Computed values

r²SCAN+rVV10 run on short-circuited Ir/PbZr0.5Ti0.5O3/Ir heterostructure (tetragonal P4mm film, all layers (001)-oriented), 16 cation planes thick, ending in (Zr,Ti)O2 below and PbO above, ordered alloy, fcc Ir strained to fit the film, abrupt single-domain model, polarized away from the top interface, at the interface that the polarization points toward (remark: not checked against measurements) finished: areal density of contacts between zirconium in the film and iridium in the electrode = 12.6 per nm², minimum d(Zr–Ir) across the interface (film Zr, electrode Ir) = 2.83 Å, mean interfacial bond length between film Zr and electrode Ir = 2.86 Å